Computed values

ωB97X-D3(BJ) predicts that the activated complex of the gas-phase reaction in which Si2H6 silylates Nb(CH3)3Cl2 to yield Nb(SiH3)(CH3)3Cl and SiH3Cl (singlet path) has a Si-Cl distance (forming bond) of 2.26 Å and a Si-Cl Mayer bond order (forming bond) of 0.72.
ωB97X-D3(BJ) gives the transition state of the gas-phase silylation Ni(tmeda)Cl2 + Si2H6 → Ni(tmeda)(SiH3)Cl + SiH3Cl (triplet path; tmeda: tetramethylethylenediamine) a Si-Cl distance (forming bond) of 2.25 Å and a Si-Cl Mayer bond order (forming bond) of 0.75.
ωB97X-D3(BJ) gives the reactant complex of the gas-phase oxidative addition IrCp(CO) + SiH2Cl2 → Ir(SiH2Cl)CpCl(CO) (triplet) a Si-Cl distance (bond that the reaction breaks) of 2.24 Å, a Si-Cl Mayer bond order (bond that the reaction breaks) of 0.80, a Ir-Si distance (bond that the reaction forms) of 2.37 Å, a Ir-Si Mayer bond order (bond that the reaction forms) of 0.68, a Ir-Cl distance (bond that the reaction forms) of 2.86 Å and a Ir-Cl Mayer bond order (bond that the reaction forms) of 0.25.
ωB97X-D3(BJ) predicts that the transition state of the gas-phase ligand exchange MoCl5 + SiH3N(CH3)2 → Mo(N(CH3)2)Cl4 + SiH3Cl (doublet path) has a Si-Cl distance (forming bond) of 2.25 Å and a Si-Cl Mayer bond order (forming bond) of 0.70.
ωB97X-D3(BJ) gives the transition state of the gas-phase ligand exchange ScCl3 + SiH2I2 → ScCl2I + SiH2ClI (singlet path) a Si-Cl distance (forming bond) of 2.37 Å and a Si-Cl Mayer bond order (forming bond) of 0.61.
ωB97X-D3(BJ) gives the gas-phase reaction SiCl(CH3)3 + cyclo[NHSiH2NHSiH2] → Si(CH3)3(NHSiH2NHSiH2Cl) (second reactant: a molecular model of a silazane ring of two Si; surface modeled: silicon nitride) a Si-Cl distance (broken bond, in the product) of 4.23 Å, a Si-Cl Mayer bond order (broken bond, in the product) of 0.00, a Si-N distance (new bond in the product) of 1.75 Å, a Si-N Mayer bond order (new bond in the product) of 1.01, a Si-Cl distance (new bond in the product) of 2.07 Å and a Si-Cl Mayer bond order (new bond in the product) of 1.09.
ωB97X-D3(BJ) predicts that the gas-phase reaction SiCl3(CH2CH2CH3) + cyclo[OSiH2OSiH2OSiH2OSiH2] → SiCl2(CH2CH2CH3)(OSiH2OSiH2OSiH2OSiH2Cl) (second reactant: a molecular model of a siloxane ring of four Si; surface modeled: silica) has a Si-Cl distance (broken bond, in the product) of 6.00 Å, a Si-Cl Mayer bond order (broken bond, in the product) of 0.00, a Si-O distance (new bond in the product) of 1.63 Å, a Si-O Mayer bond order (new bond in the product) of 1.15, a Si-Cl distance (new bond in the product) of 2.05 Å and a Si-Cl Mayer bond order (new bond in the product) of 1.16.
ωB97X-D3(BJ) gives the gas-phase ligand exchange Si(CH3)3(N(CH3)2) + AlCl3 → SiCl(CH3)3 + Al(N(CH3)2)Cl2 a Si-Cl distance (new bond in the first product) of 2.08 Å, a Si-Cl Mayer bond order (new bond in the first product) of 1.09, a Hirshfeld charge on the Si in the first product of 0.39 e, a Al-N distance (new bond in the second product) of 1.75 Å, a Al-N Mayer bond order (new bond in the second product) of 1.25 and a Hirshfeld charge on the Al in the second product of 0.55 e.